Simulation summary

* Co6PtGe4 (#156), +3% (0001) biaxial strain, out-of-plane dimension fixed: LDA magnetic moment 0.30 μB per atom
* K2In (P6/mmm): PBEsol elastic constant C13 3.28 GPa, elastic constant C33 16.97 GPa, elastic constant C44 2.65 GPa, Poisson's ratio (Hill average) 0.312, longitudinal speed of sound in a polycrystal 2.389 km/s, transverse speed of sound in a polycrystal 1.250 km/s
* Cu3AgSn5 (#119): r2SCAN formation energy 0.08 eV per atom
* RbPbRhF6 (F-43m): PET-MAD-S 1.6 (machine-learned potential) formation energy -2.35 eV per atom
* Sm2ZnSi (#123): r2SCAN mean Fermi velocity 1.305 10⁵ m/s, spin polarisation near the Fermi level 76.99 %, largest spin moment on one atom 5.630 μB
* Fe2Ru9Cu (#123), in the unit cell of Fe2Ni9Cu: r2SCAN density of states within about 0.4 eV of the Fermi level 0.886 states/eV per atom
* Fe4Ni2GaGe (#115): MACE-MPA-0 (machine-learned potential) volume 12.1 Å³ per atom
* ordered LaP0.8Sb0.2 (#12), biaxial ε_∥ = +0.5%, (001) plane: PBEsol longest distance from Sb to its first shell of neighbours 3.170 Å, strain normal to the (001) plane -0.358 %